First-principles data

When the (10-10) ZrN surface (space group P6<sub>3</sub>/mmc) (5.5 Å slab) is calculated with DFT (PBE), the density of states within about 0.2 eV of the Fermi energy is 0.239 states/eV per atom.

When HfCoNiSi2 (space group I-4m2) is calculated with DFT (PBEsol), the density of states within about 0.2 eV of the Fermi energy is 0.705 states/eV per atom, the spin polarization near the Fermi level is 5.35 % and the largest local magnetic moment (spin contribution) is 0.253 Bohr magnetons.

We ran DFT (PBEsol) on the (010) PtNiGeSi surface (space group P2<sub>1</sub>/m) (5.3 Å slab) (remark: doubtful: the cell's symmetry or starting geometry may have kept it from a lower structure) and found that its density of states within about 0.2 eV of the Fermi energy is 0.569 states/eV per atom.

We ran DFT-LDA on the (100) surface of LaPd2Sb2 (space group P4/nmm) (4.6 Å film) and found that its density of states within about 0.2 eV of the Fermi energy is 0.588 states/eV per atom.

When the (001) Ir<sub>2</sub>Pd<sub>3</sub> surface (space group Immm) (20.3 Å slab) is calculated with DFT (PBE), the density of states within about 0.2 eV of the Fermi energy is 1.427 states/eV per atom.

When the (11-20) AlB2-type ZrB<sub>2</sub> surface (space group P6/mmm) (9.4 Å slab) is calculated with DFT (r2SCAN) (remark: doubtful: the k-mesh, or the interpolation on it, may be too coarse), the density of states within about 0.2 eV of the Fermi energy is 0.397 states/eV per atom.

When the (100) surface of RuPt (space group Pmn21) (6.8 Å film) is calculated with DFT (r2SCAN), the density of states within about 0.2 eV of the Fermi energy is 1.385 states/eV per atom.

We ran DFT (PBEsol) on the (10-10) NiAs-type NiBi surface (3.6 Å slab) and found that its density of states within about 0.2 eV of the Fermi energy is 1.317 states/eV per atom.